{"compound": "amorphous Al2O3 bearing 7.2 OH groups per square nanometer", "system": "F atom (bonded to Al of the surface) of reacted MoF6 (split into F5MoO (with O from the slab, with no bond to the surface) and F (on Al)), adsorbed at a surface density of 0.90 × 10¹⁴ per cm²", "method": "HSE06 ΔSCF on r2SCAN+rVV10 geometries", "remark": "not checked against measurements; one small patch, and a learned potential made the glass; the surface is metastable, as it has a lower form; includes a rearrangement of the slab; other products may be lower", "F 1s core-level shift with respect to Mo-bound F in gaseous MoF6 [eV]": -3.58}
{"compound": "the gas-phase ion-pair formation e⁻ + InMe2(dmae) → InMe(dmae)⁺ + CH3⁻ + e⁻", "system": "dmae: 2-dimethylaminoethoxo", "method": "ωB97M-V//ωB97X-D3(BJ)", "remark": "not checked against measurements", "thermochemical threshold E_th(0 K) [eV]": 8.22}
{"compound": "H-covered 4H-SiC(000-1) with bilayer steps, apart from the reacting sites", "system": "reaction SiCl2(g) + CH3* → CH2(SiHCl2)* (insertion in a surface bond) at a surface Si atom at a step's edge, next to an H-covered Si atom, in-plane cell area 2.62 nm²", "method": "transition-state theory on ωB97M-V//r2SCAN+rVV10", "remark": "not checked against measurements", "log₁₀ of the rate of crossing the barrier from the gas, per free site, in s⁻¹, at p = 1 Torr and T = 1100 °C": -4.8, "log₁₀ of the rate of crossing the barrier from the gas, per free site, in s⁻¹, at p = 1 Torr and T = 1350 °C": -3.7, "log₁₀ of the rate of crossing the barrier from the gas, per free site, in s⁻¹, at p = 1 Torr and T = 1600 °C": -2.9, "log10 of the rate constant in s⁻¹ from the adsorbed state at 1100 °C": 4.2, "log10 of the rate constant in s⁻¹ from the adsorbed state at 1350 °C": 5.5, "log10 of the rate constant in s⁻¹ from the adsorbed state at 1600 °C": 6.5}
{"compound": "wz-GaN:Zn,Sn with 16.7% Zn and 16.7% Sn as percentages of all cation sites", "system": "fully relaxed, single Ga32Zn8Sn8N48 SQS", "method": "HSE06", "remark": "the same calculation in r2SCAN+rVV10 missed its lab check", "in-plane optical dielectric constant (perpendicular to c)": 5.53, "out-of-plane optical dielectric constant (parallel to c)": 5.70}
{"compound": "amorphous Si3N4 with 4.3 NH2 and 4.3 NH per nm²", "system": "reaction Ru(tmm)(CO)3 → Ru(tmm)(CO)2* + CO (Ru(tmm)(CO)3 = tricarbonyl(trimethylenemethane)ruthenium) at a full inhibitor layer of butanoic acid (bound by nPrCOOH + NH2* → C4H7O2* + NH3; 4.3 per nm²), less one molecule per cell,, 1.16 nm² cell, gas at 10 Pa", "method": "transition-state theory on r2SCAN+rVV10", "remark": "not checked against measurements; its edge-sharing tetrahedra may be unusually reactive; one patch of a glass that a learned potential made; the slab has a lower form; with estimated vibrations", "log10 of the net rate per site in s⁻¹ at 150 °C, ignoring competing reactions": -19.7, "log10 of the net rate per site in s⁻¹ at 250 °C, ignoring competing reactions": -16.0, "log10 of the net rate per site in s⁻¹ at 350 °C, ignoring competing reactions": -13.5}
{"compound": "a free-standing (011) film of 6 cation layers cut from polar orthorhombic (Pca21) HfO2", "system": "polar axis c, bare", "method": "HSE06 on r2SCAN+rVV10 geometries", "remark": "not checked against measurements", "E_rel of the parent crystal (reference: bulk monoclinic P21/c) [meV per cation]": 72.4}
{"compound": "clean Mo(110) surface", "system": "reaction HfCpCl3 → C5H4Cl3Hf* + H* (by C-H scission; HfCpCl3 = trichloro(cyclopentadienyl)hafnium), at a gas pressure of 10 Pa, in a 1.12 nm² simulation cell", "method": "transition-state theory on r2SCAN+rVV10", "remark": "this method missed its lab check on sticking probabilities; a lower path may exist; other bonds change too; the adsorbed molecule has a nearly broken bond; with estimated vibrations", "Arrhenius E_a of the reaction from the adsorbed state at 250 °C [eV]": 0.44, "log10 of the prefactor of the reaction from the adsorbed state in s⁻¹ at 250 °C": 13.2, "log10[k(250 °C)/s⁻¹] for the adsorbed precursor state reacting": 8.9}
{"compound": "gaseous Hf(MeCp)Br3", "method": "PBE0-D3(BJ)", "dipole moment of the molecule, μ [D]": 4.37, "HOMO energy level [eV]": -7.55, "theoretical frontier orbital energy gap [eV]": 5.72, "ZPE [kJ mol⁻¹]": 301.7, "entropy at 298 K and standard pressure [J/(mol K)]": 492, "harmonic frequency of the strongest IR band [cm-1]": 841}